Task: estimate the DD-PBE0 result for self-trapped holes (a peroxide at charge +2) in amorphous Ga-Zn oxide (Ga:Zn = 1:2) (remark: a learned potential made the glass; not checked against measurements, and a related check on crystals missed).
Answer: inter-site SD of the +2/0 charge transition level (CTL) for sites at the top of the VB 0.28 eV and site-to-site spread (1σ) in the +2/0 transition level above Ev for sites at the top of the valence band 0.30 eV